Computed values

With optB88-vdW on rev-vdW-DF2 geometries, we obtain for an ordered monolayer of the phosphonic acid C12H24F3O3P (R-PO(OH)2 → RPO3H* + ½ H2, R = 12,12,12-trifluorododecyl) on bare Cu(100) (3.16 molecules per nm², 1 per cell) (remark: this kind of calculation missed its lab check; such changes were mostly too negative; noisy by about 0.05 eV) a ΔΦ of -0.51 eV.
Calculations on hydroxylated bixbyite Y2O3(111) (3.1 bridging OH per nm²) with adsorbed H2 (coverage 0.52 per nm², intact) with r2SCAN+rVV10 yield a surface deformation energy of 0.00 eV, an adsorbate strain energy (distortion/interaction analysis) of 0.00 eV, an adsorbate-surface interaction energy E_int at the adsorbed geometry of -0.14 eV, an E_ads,nl (nonlocal dispersion part of the adsorption energy) of -0.05 eV, a ΔZPE of adsorption of 0.08 eV and an ω_max of the adsorbate (harmonic) of 4279 cm⁻¹.
Calculations on the gas-phase protolysis SiF3OH + H2O → SiF2(OH)2 + HF with transition-state theory with Eckart tunneling on PW6B95-D3(BJ)//ωB97X-D3(BJ) (remark: the same calculation in ωB97M-V missed its lab check on rates) yield a log10 of the bimolecular rate constant in cm³/(molecule·s) at 100 °C (high-pressure limit) of -27.1, a log10 of the bimolecular rate constant in cm³/(molecule·s) at 200 °C (high-pressure limit) of -24.4, a log10 of the bimolecular rate constant in cm³/(molecule·s) at 300 °C (high-pressure limit) of -22.6 and a log10 of the bimolecular rate constant in cm³/(molecule·s) at 400 °C (high-pressure limit) of -21.3.
Calculations on interstitial H near the interface of Hf0.5Zr0.5O2/SiO2 on Si(001) (0.7 Å into the amorphous SiO2 from interface 1, the upper (001) face of Si against SiO2, bonded to 2 Si at charge +1, bonded to 1 Si at charge -1) with r²SCAN (remark: one site in one model; a metastable level in HSE06; its rebonding leaves an atom further out short of a bond; its depth differs with its charge; the same calculation in HSE06 missed its lab check) yield a thermodynamic charge-state transition energy (+1/0) from the top of the silicon valence band of 0.51 eV.
Calculations on an unsupported (111) film with a thickness of 0.71 nm, made of Ag in Fm-3m (3 atomic layers, with 6.9 F atoms/nm² adsorbed in an ordered layer on the top face) with r²SCAN (remark: this method missed its lab check on elements' work functions) yield a WF (avg. of top and bottom faces) of 5.62 eV.
Calculations on the reaction NH3(g) → NH2* + H* (dissociative adsorption; NH2 goes to the Ga atom and H to the N atom) at two bonded surface atoms (bare Ga and bare N) on GaN (10-10) (clean, 1 Mg in nearest like top-layer site not bonded to reaction site) (1.32 nm² cell) with RPBE//r2SCAN+rVV10 (remark: not checked against measurements; the adsorbed state is at another site) yield a ΔE_ads before reaction (negative if bound) of -0.99 eV.
Calculations on Ag adatom at a close-packed Ta(110) step with r2SCAN+rVV10 (remark: this method missed its lab check on barriers; the slab's magnetism may be an artefact) yield a migration barrier along the step bottom, by hopping of 0.313 eV.
Calculations on an O atom (bonded to 3 In and 1 Zn; 3.10 Å from the defect) at interstitial H (charge -1; as H on metal; nearest metals In at 1.8 Å, Zn at 2.1 Å, Ga at 2.7 Å, Zn at 3.1 Å and Ga at 3.5 Å) in amorphous In-Ga-Zn oxide (In:Ga:Zn = 3:2:1) with r²SCAN (remark: not checked against measurements; a learned potential made the glass; usually not the lowest form at this charge; without the cell's charged background, about 0.2 eV higher per unit of positive charge; with the core hole its sign may differ) yield an O 1s XPS binding energy shift (initial-state approximation) referenced to the mean of all O sites in the defect-free film of -0.38 eV and a ΔEB(O 1s, initial state) with respect to the same site in the defect-free cell of -0.18 eV.